{"formula": "Pd2ZnAl2", "sg": "P4/mbm, No. 127", "xc": "DFT-r2SCAN", "bare intraband plasma frequency ħω_p [eV]": 5.37, "minimum unscreened ħω_p over polarizations [eV]": 5.24, "lowest volume plasmon energy E_p [eV]": 16.49, "percentage of solar radiation absorbed by an opaque slab [%]": 38, "VLT (10 nm film) [%]": 15, "hyperbolic bandwidth [eV]": 0.00}
{"formula": "Zr5Rh4Cu", "sg": "P4/mmm, No. 123", "xc": "DFT-r2SCAN", "bare intraband plasma frequency ħω_p [eV]": 5.10, "minimum unscreened ħω_p over polarizations [eV]": 3.34, "lowest volume plasmon energy E_p [eV]": 11.92, "−ε′/ε″ (633 nm)": 0.59, "percentage of solar radiation absorbed by an opaque slab [%]": 38, "VLT (10 nm film) [%]": 43}
{"formula": "FeRh4ZnAl2", "sg": "P4/mmm, No. 123", "xc": "DFT-r2SCAN", "bare intraband plasma frequency ħω_p [eV]": 4.41, "minimum unscreened ħω_p over polarizations [eV]": 4.14, "lowest volume plasmon energy E_p [eV]": 19.68, "percentage of solar radiation absorbed by an opaque slab [%]": 45, "VLT (10 nm film) [%]": 19, "hyperbolic bandwidth [eV]": 0.00}
{"formula": "MgZrRhPd", "sg": "F-43m, No. 216", "xc": "DFT-r2SCAN", "bare intraband plasma frequency ħω_p [eV]": 5.27, "lowest volume plasmon energy E_p [eV]": 12.89, "percentage of solar radiation absorbed by an opaque slab [%]": 41, "VLT (10 nm film) [%]": 36, "interband ε_2 averaged over 800–2500 nm": 33}
{"formula": "Ba3O2F", "sg": "Immm, No. 71", "xc": "DFT-r2SCAN", "bare intraband plasma frequency ħω_p [eV]": 3.94, "minimum unscreened ħω_p over polarizations [eV]": 3.86, "lowest volume plasmon energy E_p [eV]": 2.13, "transparency window width above the plasmon energy [eV]": 2.37, "−ε′/ε″ (633 nm)": 2.4, "percentage of solar radiation absorbed by an opaque slab [%]": 42}
{"formula": "Zr6CuAl", "sg": "I4/mmm, No. 139", "xc": "DFT-r2SCAN", "bare intraband plasma frequency ħω_p [eV]": 3.78, "minimum unscreened ħω_p over polarizations [eV]": 2.67, "lowest volume plasmon energy E_p [eV]": 16.12, "−ε′/ε″ (633 nm)": 0.31, "percentage of solar radiation absorbed by an opaque slab [%]": 40, "VLT (10 nm film) [%]": 26}
{"formula": "RuSbTe", "sg": "Pmn21", "xc": "DFT-r2SCAN", "bare intraband plasma frequency ħω_p [eV]": 2.83, "minimum unscreened ħω_p over polarizations [eV]": 2.47, "lowest volume plasmon energy E_p [eV]": 0.66, "interband threshold energy E_ib [eV]": 0.64, "transparency window width above the plasmon energy [eV]": 0.00, "percentage of solar radiation absorbed by an opaque slab [%]": 57}
{"formula": "CrFe2Ir", "sg": "I-4m2, No. 119", "xc": "DFT-r2SCAN", "bare intraband plasma frequency ħω_p [eV]": 4.12, "minimum unscreened ħω_p over polarizations [eV]": 3.81, "lowest volume plasmon energy E_p [eV]": 19.40, "percentage of solar radiation absorbed by an opaque slab [%]": 39, "VLT (10 nm film) [%]": 12, "hyperbolic bandwidth [eV]": 0.00}
{"formula": "La2RhAu3Al4", "sg": "P-4m2", "xc": "DFT-r2SCAN", "bare intraband plasma frequency ħω_p [eV]": 4.16, "minimum unscreened ħω_p over polarizations [eV]": 2.49, "lowest volume plasmon energy E_p [eV]": 12.48, "−ε′/ε″ (633 nm)": 0.26, "percentage of solar radiation absorbed by an opaque slab [%]": 39, "VLT (10 nm film) [%]": 31}
{"formula": "Pd7CuSb2", "sg": "I4/mmm, No. 139", "xc": "DFT-r2SCAN", "bare intraband plasma frequency ħω_p [eV]": 5.08, "minimum unscreened ħω_p over polarizations [eV]": 4.66, "−ε′/ε″ (633 nm)": 0.32, "percentage of solar radiation absorbed by an opaque slab [%]": 35, "VLT (10 nm film) [%]": 27, "hyperbolic bandwidth [eV]": 0.00}
{"formula": "Ni6RhIr", "sg": "P-6m2", "xc": "DFT-r2SCAN", "bare intraband plasma frequency ħω_p [eV]": 5.12, "minimum unscreened ħω_p over polarizations [eV]": 4.95, "−ε′/ε″ (633 nm)": 0.51, "percentage of solar radiation absorbed by an opaque slab [%]": 29, "VLT (10 nm film) [%]": 15, "hyperbolic bandwidth [eV]": 0.00}
{"formula": "SrMgZn2In2", "sg": "P-3m1", "xc": "DFT-r2SCAN", "bare intraband plasma frequency ħω_p [eV]": 4.94, "minimum unscreened ħω_p over polarizations [eV]": 4.55, "lowest volume plasmon energy E_p [eV]": 11.26, "−ε′/ε″ (633 nm)": 0.22, "percentage of solar radiation absorbed by an opaque slab [%]": 36, "VLT (10 nm film) [%]": 16}
{"formula": "Tm2AlSi2", "sg": "Immm", "xc": "DFT-r2SCAN", "bare intraband plasma frequency ħω_p [eV]": 4.34, "minimum unscreened ħω_p over polarizations [eV]": 3.24, "lowest volume plasmon energy E_p [eV]": 15.84, "percentage of solar radiation absorbed by an opaque slab [%]": 48, "VLT (10 nm film) [%]": 23, "hyperbolic bandwidth [eV]": 0.00}
{"formula": "Y3Pt2ZnIn3", "sg": "P-62m", "xc": "DFT-r2SCAN", "bare intraband plasma frequency ħω_p [eV]": 3.93, "minimum unscreened ħω_p over polarizations [eV]": 2.78, "lowest volume plasmon energy E_p [eV]": 12.74, "−ε′/ε″ (633 nm)": 0.30, "percentage of solar radiation absorbed by an opaque slab [%]": 41, "VLT (10 nm film) [%]": 25}
{"formula": "Zr3Ni2PdAl3", "sg": "P-62m, No. 189", "xc": "DFT-r2SCAN", "bare intraband plasma frequency ħω_p [eV]": 2.79, "minimum unscreened ħω_p over polarizations [eV]": 1.20, "lowest volume plasmon energy E_p [eV]": 16.15, "percentage of solar radiation absorbed by an opaque slab [%]": 43, "VLT (10 nm film) [%]": 16, "hyperbolic bandwidth [eV]": 0.23}
{"formula": "Mg2Ag3Au4", "sg": "C2/m", "xc": "DFT-r2SCAN", "bare intraband plasma frequency ħω_p [eV]": 7.20, "minimum unscreened ħω_p over polarizations [eV]": 6.91, "−ε′/ε″ (633 nm)": 2.8, "percentage of solar radiation absorbed by an opaque slab [%]": 17, "VLT (10 nm film) [%]": 42, "hyperbolic bandwidth [eV]": 0.00}
{"formula": "Mg3FeAl9Si5", "sg": "P-62m, No. 189", "xc": "DFT-r2SCAN", "bare intraband plasma frequency ħω_p [eV]": 2.99, "minimum unscreened ħω_p over polarizations [eV]": 2.89, "lowest volume plasmon energy E_p [eV]": 16.60, "percentage of solar radiation absorbed by an opaque slab [%]": 40, "VLT (10 nm film) [%]": 10, "hyperbolic bandwidth [eV]": 0.00}
{"formula": "Ba2PdAuAl4", "sg": "Amm2, No. 38", "xc": "DFT-r2SCAN", "bare intraband plasma frequency ħω_p [eV]": 3.78, "minimum unscreened ħω_p over polarizations [eV]": 2.85, "lowest volume plasmon energy E_p [eV]": 10.89, "−ε′/ε″ (633 nm)": 0.16, "percentage of solar radiation absorbed by an opaque slab [%]": 45, "VLT (10 nm film) [%]": 40}
{"formula": "MgPtAuIn", "sg": "F-43m, No. 216", "xc": "DFT-r2SCAN", "bare intraband plasma frequency ħω_p [eV]": 8.00, "lowest volume plasmon energy E_p [eV]": 11.40, "−ε′/ε″ (633 nm)": 0.36, "percentage of solar radiation absorbed by an opaque slab [%]": 24, "VLT (10 nm film) [%]": 21, "interband ε_2 averaged over 800–2500 nm": 22}
{"formula": "Sr3Pt2Sb4", "sg": "C2/m, No. 12", "xc": "r²SCAN+rVV10", "bare intraband plasma frequency ħω_p [eV]": 2.55, "minimum unscreened ħω_p over polarizations [eV]": 2.01, "lowest volume plasmon energy E_p [eV]": 12.91, "percentage of solar radiation absorbed by an opaque slab [%]": 52, "VLT (10 nm film) [%]": 36, "hyperbolic bandwidth [eV]": 0.00}
{"formula": "BaZn2Sn2", "sg": "I4/mmm, No. 139", "xc": "DFT-r2SCAN", "bare intraband plasma frequency ħω_p [eV]": 3.58, "minimum unscreened ħω_p over polarizations [eV]": 2.73, "lowest volume plasmon energy E_p [eV]": 11.70, "percentage of solar radiation absorbed by an opaque slab [%]": 44, "VLT (10 nm film) [%]": 17, "hyperbolic bandwidth [eV]": 0.00}
{"formula": "ScNiRhCu", "sg": "Pmmm, No. 47", "xc": "DFT-r2SCAN", "bare intraband plasma frequency ħω_p [eV]": 4.27, "minimum unscreened ħω_p over polarizations [eV]": 3.78, "lowest volume plasmon energy E_p [eV]": 11.97, "percentage of solar radiation absorbed by an opaque slab [%]": 42, "VLT (10 nm film) [%]": 12, "hyperbolic bandwidth [eV]": 0.00}
{"formula": "Ti2Co", "sg": "Cmcm", "xc": "DFT-r2SCAN", "bare intraband plasma frequency ħω_p [eV]": 2.47, "minimum unscreened ħω_p over polarizations [eV]": 2.30, "lowest volume plasmon energy E_p [eV]": 10.95, "percentage of solar radiation absorbed by an opaque slab [%]": 41, "VLT (10 nm film) [%]": 19, "hyperbolic bandwidth [eV]": 0.00}
{"formula": "Ta8WMo2", "sg": "C2/m, No. 12", "xc": "DFT-r2SCAN", "bare intraband plasma frequency ħω_p [eV]": 5.57, "minimum unscreened ħω_p over polarizations [eV]": 5.35, "lowest volume plasmon energy E_p [eV]": 23.10, "−ε′/ε″ (633 nm)": 0.00, "percentage of solar radiation absorbed by an opaque slab [%]": 35, "VLT (10 nm film) [%]": 23}
{"formula": "YPtZn", "sg": "Pnma, No. 62", "xc": "DFT-r2SCAN", "bare intraband plasma frequency ħω_p [eV]": 4.06, "minimum unscreened ħω_p over polarizations [eV]": 2.72, "lowest volume plasmon energy E_p [eV]": 13.05, "−ε′/ε″ (633 nm)": 0.23, "percentage of solar radiation absorbed by an opaque slab [%]": 40, "VLT (10 nm film) [%]": 32}
{"formula": "MgMnRuGa", "sg": "F-43m, No. 216", "xc": "DFT-r2SCAN", "bare intraband plasma frequency ħω_p [eV]": 4.35, "lowest volume plasmon energy E_p [eV]": 17.51, "percentage of solar radiation absorbed by an opaque slab [%]": 43, "VLT (10 nm film) [%]": 21, "interband ε_2 averaged over 800–2500 nm": 25}
{"formula": "YAgZn2", "sg": "Cmcm, No. 63", "xc": "DFT-r2SCAN", "bare intraband plasma frequency ħω_p [eV]": 4.73, "minimum unscreened ħω_p over polarizations [eV]": 4.05, "lowest volume plasmon energy E_p [eV]": 11.57, "−ε′/ε″ (633 nm)": 0.54, "percentage of solar radiation absorbed by an opaque slab [%]": 35, "VLT (10 nm film) [%]": 32}
{"formula": "Mg2Pt4Cu2B", "sg": "I4/mmm, No. 139", "xc": "DFT-r2SCAN", "bare intraband plasma frequency ħω_p [eV]": 5.12, "minimum unscreened ħω_p over polarizations [eV]": 4.91, "lowest volume plasmon energy E_p [eV]": 15.56, "percentage of solar radiation absorbed by an opaque slab [%]": 39, "VLT (10 nm film) [%]": 24, "hyperbolic bandwidth [eV]": 0.00}
{"formula": "La2PdIn", "sg": "P4/mmm, No. 123", "xc": "DFT-r2SCAN", "bare intraband plasma frequency ħω_p [eV]": 3.92, "minimum unscreened ħω_p over polarizations [eV]": 3.54, "lowest volume plasmon energy E_p [eV]": 10.55, "−ε′/ε″ (633 nm)": 0.19, "percentage of solar radiation absorbed by an opaque slab [%]": 41, "VLT (10 nm film) [%]": 25}
{"formula": "Fe6GaGe", "sg": "P4/mmm, No. 123", "xc": "DFT-r2SCAN", "bare intraband plasma frequency ħω_p [eV]": 5.77, "minimum unscreened ħω_p over polarizations [eV]": 5.34, "lowest volume plasmon energy E_p [eV]": 18.56, "percentage of solar radiation absorbed by an opaque slab [%]": 39, "VLT (10 nm film) [%]": 24, "hyperbolic bandwidth [eV]": 0.00}
{"formula": "ScZrRhCu", "sg": "F-43m, No. 216", "xc": "DFT-r2SCAN", "bare intraband plasma frequency ħω_p [eV]": 4.54, "lowest volume plasmon energy E_p [eV]": 13.20, "−ε′/ε″ (633 nm)": 0.14, "percentage of solar radiation absorbed by an opaque slab [%]": 42, "VLT (10 nm film) [%]": 41, "interband ε_2 averaged over 800–2500 nm": 40}
{"formula": "Sc3CuC4", "sg": "Immm, No. 71", "xc": "DFT-r2SCAN", "bare intraband plasma frequency ħω_p [eV]": 3.20, "minimum unscreened ħω_p over polarizations [eV]": 2.33, "lowest volume plasmon energy E_p [eV]": 15.97, "percentage of solar radiation absorbed by an opaque slab [%]": 53, "VLT (10 nm film) [%]": 44, "hyperbolic bandwidth [eV]": 0.00}